With PBEsol, we obtain for Ca₃La₂ (R3̄m, rhombohedral) (at 8 GPa) a V/N of 29.4 Å^3/atom.